Simulation summary

rubidium calcium chloride (RbCaCl₃) (P4/mbm), (100) facet, 11.1 Å film
functional: LDA
remark: doubtful: it includes the strain energy of another functional's geometry
surface energy γ: 0.3 J m⁻²

HfCo6Ga5 (Cmmm), (010) surface, 12.2 Å film
functional: r2SCAN
surface energy γ: 1.5 J m⁻²

Au₃LaAs₂ (P1̄), (010) facet, 14.1 Å film
functional: HSE06
remark: doubtful: it includes the strain energy of another functional's geometry
surface energy γ: 0.4 J m⁻²

SnGa₂Te (I4̄2d), (110) facet, 10.9 Å film
functional: HISS+SOC
remark: doubtful: it includes the strain energy of another functional's geometry
surface energy γ: 0.5 J m⁻²

PtNb₈ (I4/mmm), (110) facet, 13.7 Å film
functional: r2SCAN
surface energy γ: 2.6 J m⁻²

Ti₆C₂O (P4₂/mnm), (001) facet, 9.2 Å film
functional: r²SCAN+D3(BJ)-ATM
surface energy γ: 3.5 J m⁻²

Zn₆S₅Te (C2), (100) facet, 11.6 Å film
functional: PBEsol
surface energy γ: 0.5 J m⁻²

Al₂AgAu₂Ca (P3̄m1), (112̄0) facet, 4.4 Å film
functional: rMS-RPBEl
remark: doubtful: it includes the strain energy of another functional's geometry
surface energy γ: 1.0 J m⁻²

In₃Sb₂ (P3̄m1), (101̄0) facet, 17.0 Å film
functional: r²SCAN+SOC
surface energy γ: 0.4 J m⁻²

Mo₂WTaP₄ (P3m1), (112̄0) facet, 6.4 Å film
functional: r²SCAN+SOC
remark: doubtful: it includes the strain energy of another functional's geometry
surface energy γ: 2.5 J m⁻²

In₃Ni (P4₂/mnm), (100) facet, 6.8 Å film
functional: r2SCAN
surface energy γ: 0.8 J m⁻²

CoPdNi4 (P3m1), (11-20) surface, 6.3 Å film
functional: AM05
remark: doubtful: it includes the strain energy of another functional's geometry
surface energy γ: 2.7 J m⁻²

NaHgPS4 (I-4), (100) surface, 6.3 Å film
functional: LDA
remark: doubtful: it includes the strain energy of another functional's geometry
surface energy γ: 0.2 J m⁻²

FeAsTe (P2₁/c), (010) facet, 12.1 Å film
functional: PBEsol
surface energy γ: 1.2 J m⁻²

Zn₂Hg₂CdSe₅ (Imm2), (010) facet, 4.2 Å film
functional: HISS
remark: doubtful: it includes the strain energy of another functional's geometry
surface energy γ: 0.2 J m⁻²

Ga₅Co₆Fe (Cmmm), (010) facet, 6.0 Å film
functional: r2SCAN
remark: doubtful: it includes the strain energy of another functional's geometry
surface energy γ: 1.5 J m⁻²

Nb₂Si (I4/mcm), (100) facet, 6.1 Å film
functional: PET-MAD-S 1.6 (machine-learned potential)
surface energy γ: 3.2 J m⁻²

Pd₂Co (Immm), (010) facet, 9.2 Å film
functional: r2SCAN
surface energy γ: 1.9 J m⁻²

Heusler HfPd2Al (Fm-3m), (110) surface, 4.5 Å film
functional: PET-OMAD-S (machine-learned potential)
surface energy γ: 1.5 J m⁻²

CoPdNi5 (R3m), (11-20) surface, 5.0 Å film
functional: PBEsol
surface energy γ: 2.4 J m⁻²

Sn5S6 (C2/m), (010) surface, 5.6 Å film
functional: r²SCAN+rVV10
surface energy γ: 0.8 J m⁻²

Al₅Fe₂Ti (I4/mmm), (100) facet, 3.9 Å film
functional: HSE12s
remark: doubtful: it includes the strain energy of another functional's geometry
surface energy γ: 1.6 J m⁻²

RhPt3 (I4/mmm), (100) surface, 7.8 Å film
functional: HSE06
remark: doubtful: it includes the strain energy of another functional's geometry
surface energy γ: 2.1 J m⁻²

TaRu (Cmmm), (010) surface, 10.1 Å film
functional: r2SCAN
surface energy γ: 3.0 J m⁻²

Ga₃Ti₂ (P4/m), (100) facet, 9.3 Å film
functional: r2SCAN
surface energy γ: 1.7 J m⁻²

Al₈In (I4/mmm), (001) facet, 4.0 Å film
functional: HSE06
remark: doubtful: it includes the strain energy of another functional's geometry
surface energy γ: 0.9 J m⁻²

Tl₂PdBr₂Cl₄ (I4/mmm), (101) facet, 11.3 Å film
functional: HSE06
surface energy γ: 0.0 J m⁻²

magnesium hafnate (MgHfO₃) (R3̄), (101̄1) facet, 17.5 Å film
functional: r²SCAN+D3(BJ)
surface energy γ: 1.9 J m⁻²

Cu₆Ag (Immm), (110) facet, 4.2 Å film
functional: HSE06
remark: doubtful: it includes the strain energy of another functional's geometry
surface energy γ: 1.2 J m⁻²

NiCoZr₂ (P2₁/m), (010) facet, 8.0 Å film
functional: r2SCAN
surface energy γ: 2.1 J m⁻²

SnPd₂Y (Fm3̄m), (110) facet, 4.7 Å film
functional: PBEsol
surface energy γ: 1.1 J m⁻²

Ru₄NbY₃ (P4/mmm), (110) facet, 9.3 Å film
functional: PET-OMat-S (machine-learned potential)
surface energy γ: 1.5 J m⁻²